With optB88-vdW, we obtain for Sb2As2Te3 in Pm (remark: doubtful: it includes the strain energy of another functional's geometry) an energy of mixing from Sb4Te3 and As4Te3 in the R-3m structure of 2.123 meV/atom.